DFT results

A fluorine interstitial adjacent to a calcium vacancy in cubic calcium fluoride (CaF₂) [Fm3̄m] (charge -1) was studied in r2SCAN (remark: such values missed their lab check, which had only other elements), where its initial-state F 1s BE shift vs. pristine bulk (one atom, 0.0 Å from defect center) equals 4.09 eV, its initial-state F 1s BE shift vs. pristine bulk (one atom, 1.4 Å from defect center) equals 4.66 eV, its F 1s binding-energy shift from the defect-free crystal in the initial-state approximation (average of 3 atoms 2.6 Å from the defect center) equals -1.02 eV, its F 1s binding-energy shift from the defect-free crystal in the initial-state approximation (average of 3 atoms 2.7 Å from the defect center) equals -1.20 eV, its initial-state F 1s BE shift vs. pristine bulk (one atom, 2.9 Å from defect center) equals -1.16 eV and its initial-state Ca 2p BE shift vs. pristine bulk (one atom, 3.6 Å from defect center) equals -0.38 eV.
An O atom (bonded to 1 In, 1 Ga and 1 Zn; 3.84 Å from the defect) at interstitial H (charge -1; as a hydroxyl; nearest metals Ga at 2.4 Å, Ga at 2.5 Å, Ga at 2.7 Å, In at 2.8 Å and Ga at 2.9 Å) in am-InGaZnO₄ was studied in r2SCAN (remark: such values missed their lab check; a learned potential made the glass; it may ionize in a larger cell; metals trap two of the electrons, and in HSE06 such forms are almost never as stable as charge +1), where its ¹⁷O quadrupolar coupling constant C_Q equals 4.12 MHz and its asymmetry parameter η of the electric field gradient tensor equals 0.61.
The reaction O-[C3H9Si]* + Hf(NMe2)4 → O-Hf(NMe2)3* + [C3H9Si]NMe2 (Hf(NMe2)4 = tetrakis(dimethylamido)hafnium) at a full inhibitor layer of methoxytrimethylsilane (bound by SiMe3(OMe) + H* → SiC3H9* + CH4O; 2.5 per nm²) on a-HfO₂ with a surface OH coverage of 6.7 per nm² (1.19 nm² cell, gas at 10 Pa) was studied in transition-state theory on ωB97M-V//r2SCAN+rVV10 (remark: not checked against measurements; an unconfirmed saddle; one patch of a glass that a learned potential made; other bonds change too; with estimated vibrations), where its log10(net TOF / s⁻¹) at 150 °C, without competing reactions equals -17.6, its log10(net TOF / s⁻¹) at 250 °C, without competing reactions equals -15.8 and its log10(net TOF / s⁻¹) at 350 °C, without competing reactions equals -14.5.
The reaction In (adatom) + Si (top layer) → In (top layer) + Si (adatom) (an adatom's exchange into the top layer) on clean Si(001)-(2×1) under −1.5% biaxial strain (2.29 nm² cell) was studied in rev-vdW-DF2//r2SCAN+rVV10 (remark: not checked against measurements), where its forward activation energy equals 1.68 eV and its reverse barrier equals 0.67 eV.